We ran r²SCAN+U on cubic Pt2Fe2O7 (Fd-3m) (calculated at 300 K) and found that its frequency below which heat is carried in 100 nm grains (50%) is 77 cm-1 and its frequency below which heat is carried in 100 nm grains (90%) is 214 cm-1. We ran r2SCAN meta-GGA on BaCO3 (C2/c) and found that its rms displacement along one axis at 298 K (Ba) is 0.105 Å, its rms displacement along one axis at 298 K (C) is 0.110 Å and its rms displacement along one axis at 298 K (O) is 0.143 Å.